According to optB86b-vdW on r2SCAN geometries, $\mathrm{Au_{Ru}}$ in RuSi (Pm-3m, no. 221) (Δμ$_i$ ≤ 0 and vacancy E$_f$ ≥ 0 as the only bounds on the rich limits, no limits from other compounds) (remark: not checked against measurements; may not be converged with the cell's size) has a solution energy (Ru-rich, Au from bulk Au) of 2.89 eV and a solution energy (Si-rich, Au from bulk Au) of 2.29 eV.

According to DD-RSH-CAM, $\mathrm{P_{Nb}}$ in zeta-Nb$_2$O$_5$ has a transition level below conduction band (0/-2) of 0.35 eV.

At the RPBE level, Sb4/Co(0001) (minimum-energy surface-parallel geometry) shows a shortest Sb-Sb distance within the cluster of 3.07 Å, a shortest distance to a surface Co atom of 2.54 Å, a net Bader charge on the cluster of 0.22 e, a net Hirshfeld spin moment on the cluster of 0.2 μB and an adhesion energy against the free cluster frozen in this shape (positive if bound) of 7.71 eV.

According to LAK on r2SCAN+rVV10 geometries, 2H-MoSe2 (P63/mmc) with F on 2.08% of the Se sites (6.7×10²⁰ cm⁻³) (bulk layered crystal, periodic array of neutral dopants, at the undoped r2SCAN+rVV10 lattice, site symmetry m, no spin-orbit coupling) (remark: not checked against measurements; another form is close in energy, and other methods may prefer it) has a theoretical mean energy of the majority-spin impurity band in the gap (above the valence band edge) of 0.25 eV, a theoretical bottom of the majority-spin impurity band in the gap (above the valence band edge) of 0.21 eV, a theoretical top of the majority-spin impurity band in the gap (above the valence band edge) of 0.27 eV, a filling of the majority-spin impurity band in the gap of 100 %, a share on F of the majority-spin impurity band in the gap of 5 % and a share on F's neighbors of the majority-spin impurity band in the gap of 60 %.

At the r2SCAN on HSE06 geometries level, Os on Zr's site in monoclinic ZrO2 (P21/c) (charge +3, spin 1/2, about C1 symmetry, nucleus: Zr with 7 O at 2.04 to 2.30 Å, 3.48 Å from the atom with the most spin) (remark: hardly checked against measurements for such a metal; the isotropic part is numerically unsure by about 3 MHz; the isotropic part lacks core polarization; in a test radical the isotropic part was over 25% off the all-electron value) shows an isotropic ⁹¹Zr hyperfine coupling a of -11.9 MHz.

At the r2SCAN level, an O vacancy holding one H (charge -1; with two electrons trapped on metals) in amorphous oxide of In and Ga in the atomic ratio 1:2 (remark: not checked against measurements; a learned potential made the glass; without the cell's charged background, about 0.2 eV higher per unit of positive charge; with the core hole its sign may differ; some sites may ionize in a larger cell; some sites aren't minima in HSE06; some sites include a lasting rearrangement of the glass; most sites are probably less stable than at charge +1) shows an initial-state O 1s binding-energy shift (averaged over the O within 4 Å of the defect, relative to the same atoms without it, mean over 25 sites) of -0.06 eV, an initial-state O 1s binding-energy shift (averaged over the O within 4 Å of the defect, relative to the same atoms without it, lowest of 25 sites) of -0.22 eV and an initial-state O 1s binding-energy shift (averaged over the O within 4 Å of the defect, relative to the same atoms without it, highest of 25 sites) of 0.19 eV.

According to HSE06 ΔSCF on r2SCAN+rVV10 geometries, a C atom (bonded to 3 F and C; one of 2 alike) of intact adsorbed hexafluoroacetylacetone (enol) on adsorbate-free In$_2$O$_3$(111) in the bixbyite structure (θ = 0.56 nm⁻²) (remark: its lab check passed, but had no case like this) has a core-level C 1s binding energy (from the vacuum level of the adsorbate-free surface, calibrated to one measured line) of 297.20 eV.

At the rev-vdW-DF2 level, the band of the antisymmetric C-H stretch of CH3 bonded to Al (2 modes per cell) at the reacting site after the step O-SiMe3* + AlMe2(OiPr) → O-AlMe(OiPr)* + SiMe4 (earlier: SiMe3(NMe2) binds at O-H and loses NMe2 as HNMe2) on α-cristobalite SiO2(101) with 4.9 single silanols per nm² (1.6 nm² cell) (remark: such values missed their lab check in r2SCAN+rVV10; the product may have lower forms) shows a harmonic wavenumber (intensity-weighted mean) of 2997 cm-1.

According to DD-PBE0 on HSE06 geometries, $\mathrm{Co_{Si}}$ in zinc-blende SiGe (ordered alloy, paramagnetic S = 1/2 centre, net charge 0, ~C3v) (remark: may be spin-contaminated) has a net spin on all the Co atoms of 1.43 electrons, a net spin on all the Ge atoms of -0.30 electrons and a net spin on all the Si atoms of -0.13 electrons.

According to HSE06 band edges on the r2SCAN+rVV10 line-up, a shorted capacitor of tetragonal (P4mm) PbZr0.5Ti0.5O3 (001) between Ag(001) electrodes (16 cation planes thick, ending in (Zr,Ti)O2 below and PbO above, ordered alloy, fcc Ag strained to fit the film, single domain, polarized away from the top interface) (remark: this method missed its lab check; an interface reacted) has an electron barrier (interface that the polarization points away from) of 1.79 eV, an electron barrier (interface that the polarization points toward) of 0.59 eV, a hole barrier (interface that the polarization points away from) of 1.76 eV and a hole barrier (interface that the polarization points toward) of 2.95 eV.

According to ωB97M-V//ωB97X-D3(BJ), gaseous P(OiPr)2 (name: diisopropoxophosphorus) (remark: not checked against measurements) has an adiabatic ionization energy of 5.93 eV.

At the r2SCAN molecular dynamics level, one impact of a neutral 5 eV Cl atom on clean (0001)-oriented ruthenium surface (at normal incidence, aiming point 0.1 Å from the highest Ru atom, line of incidence 0.10 Å from surface Ru and 1.48 Å from Ru at a depth of 2.0 Å, substrate at 0 K, depths relative to the highest substrate atom, positive into the substrate) (remark: one trajectory, not a mean) shows a distance from the projectile to its nearest atom (at 1.3 fs) of 3.42 Å, a distance from the projectile to its nearest atom (at 11.4 fs) of 2.78 Å, a distance from the projectile to its nearest atom (at 20.8 fs) of 2.14 Å, a distance from the projectile to its nearest atom (at 32.2 fs) of 1.66 Å, a distance from the projectile to its nearest atom (at 38.4 fs) of 1.89 Å and a distance from the projectile to its nearest atom (at 55.9 fs) of 2.98 Å.

At the detailed balance with unit sticking on optB88-vdW//rev-vdW-DF2 level, SiCl3F adsorbed on Si/Ti-terminated C54-TiSi2(131) (axes a < b < c) (remark: the same calculation in rev-vdW-DF2 missed its lab check on binding energies) shows a log10 of the desorption rate constant in s⁻¹ (200 °C) of 8.0, a log10 of the desorption rate constant in s⁻¹ (300 °C) of 9.4 and a log10 of the desorption rate constant in s⁻¹ (400 °C) of 10.3.

According to CCSD(T) with measured sublimation enthalpies, the reaction Rh(C2H4)2Cp(g) + 5/2 N2H4(g) → Rh(s) + 2 C2H4(g) + 5 HCN(g) + 5 H2(g) has a reaction enthalpy at 298 K of 3.07 eV.

At the LAK on r2SCAN geometries level, an In atom (bonded to 6 O; 3.89 Å from the defect) at interstitial H (charge -1; as H on metal; nearest metals In at 1.8 Å, In at 2.3 Å, In at 2.5 Å, In at 3.1 Å and In at 3.1 Å) in amorphous oxide of In and Zn in the atomic ratio 5:1 (remark: such values missed their lab check, which had only other elements; a learned potential made the glass; usually not the lowest form at this charge; includes a lasting rearrangement of the glass) shows a quadrupole coupling C_Q of ¹¹⁵In of -226 MHz.

At the HSE06 on r2SCAN geometries level, a Ga atom (bonded to 4 O at 1.80 to 1.93 Å) in amorphous oxide of In and Ga in the atomic ratio 3:1 (defect-free quenched configuration #5) (remark: such values missed their lab check; a learned potential made the glass) shows a quadrupole coupling C_Q of ⁷¹Ga of 25.2 MHz.

At the PBEsol level, Fe_1 on Zr(0001) (remark: the adatom is metastable, as it's lower once it enters or rearranges the surface; functionals disagree on its spin) shows a distance to the nearest Zr atom (at its lowest site) of 2.36 Å, a height above the clean surface's outermost atom (at its lowest site) of 1.52 Å and a magnitude of its Hirshfeld spin moment (at its lowest site) of 0.00 μB.

At the r2SCAN+rVV10//rev-vdW-DF2 level, the reaction Ni(iPr-amd)2* → Ni(CH3CH(CH2)NC(CH3)NCH(CH3)CH3)(iPr-amd)* + H* on Ni/Si-terminated NiSi(010) (axes b < a < c) (iPr-amd: N,N'-diisopropylacetamidinate) (remark: the same calculation in rev-vdW-DF2 missed its lab check; the surface itself rearranges) shows an activation barrier from the adsorbed reactant of 1.25 eV and an energy of the transition state relative to the gas-phase reactant of -2.85 eV.

According to LAK on r2SCAN geometries, a Zn atom (bonded to 3 O; to 4 O without the defect; 2.75 Å from the defect) at interstitial H (charge -1; as a hydroxyl; nearest metals In at 2.4 Å, In at 2.6 Å, Zn at 2.7 Å, Zn at 2.7 Å and In at 2.8 Å) in amorphous oxide of In and Zn in the atomic ratio 2:1 (remark: such values missed their lab check; a learned potential made the glass; it may ionize in a larger cell; metals trap two of the electrons, and in HSE06 such forms are almost never as stable as charge +1) has a quadrupole coupling C_Q of ⁶⁷Zn of 31.9 MHz.

According to ωB97M-V//r2SCAN+rVV10, the etch step *HfF4 + *O + HF(g) + HF(g) → *HfF4-F + *O-H + HF(g) (HF splitting its H-F bond over HfF4 and O, with a second HF as the proton's relay) on HfO$_2$(-111) (monoclinic, fluorinated surface, 18.3 F/nm²) (initial first coordination shell of one Hf: O at 1.96, 1.98, 2.22 Å and F at 2.01, 2.05, 2.14, 2.34 Å, in-plane cell area 1.31 nm²) (remark: not checked against measurements; the surface is metastable, as it has a lower form) has a co-adsorption energy of both molecules before reaction (negative if bound) of -1.23 eV and a reaction energy (from the separated reactants to the separated products) of 0.58 eV.

According to r2SCAN+rVV10//rev-vdW-DF2, CH$_3$CH$_2$OH* decomposition to CH$_3$CH$_2$O* and H* on the (111) face of iridium carrying 3.1 acetylacetonate groups per square nanometer (1.61 nm² cell, acac: acetylacetonate) (remark: the same calculation in rev-vdW-DF2 missed its lab check on clean surfaces' barriers; the layer has a lower arrangement that the search missed; the layer rearranges into a lower form than its reference; the search may have missed a lower arrangement of the layer; any barrier to entering the layer is left out) has an energy of the transition state relative to the gas-phase reactant of 0.08 eV.

According to LAK on r2SCAN geometries, an O atom (bonded to 2 Ga and 1 Zn; 3.15 Å from the defect) at an O vacancy holding one H (charge -1; as H on metal; the missing O was bonded to 3 In; nearest metals In at 2.1 Å, In at 2.6 Å, In at 2.6 Å, Ga at 2.6 Å and Ga at 3.1 Å) in amorphous InGaZnO_x (In/Ga/Zn molar ratio 2/1/3) (remark: such values missed their lab check; a learned potential made the glass; the structure isn't a minimum in HSE06; it may ionize in a larger cell; metals trap two of the electrons, and in HSE06 such forms are almost never as stable as charge +1) has a quadrupole coupling C_Q of ¹⁷O of 4.38 MHz.

At the PBEsol level, antipolar Pbca-Hf$_{0.5}$Zr$_{0.5}$O$_2$ with 6.25% of the host cations replaced by lanthanum and 6.25% by phosphorus (0 GPa, Hf$_{14}$Zr$_{14}$La$_2$P$_2$O$_{64}$ quasirandom supercell, single configuration) (remark: not checked against measurements; the polar phase is strongly distorted; a more distorted form of the stress-free polar phase is lower) shows an energy relative to the polar Pca21 phase of -11.5 meV per formula unit.

According to PBE0-D3(BJ) on r2SCAN+rVV10 geometries, the reaction Si-H + NH3 → Si-NH2 + H2 of one molecule with one Si-H bond in hydrogenated amorphous silicon, with 10% H (modelled as H12Si108) (at one 1.5 Å bond picked for a low transition state, with the attacked Si bonded to H at 1.50, Si at 2.32, Si at 2.36 and Si at 2.37 Å, and the leaving H to 1 Si) (remark: the same calculation in r2SCAN+rVV10 missed its lab check on reaction energies; a learned potential made the glass; some cells of the glass have a lower form) has a reaction energy (from the free gas and the empty glass, with the by-product removed to the gas, negative if favourable) of -0.26 eV.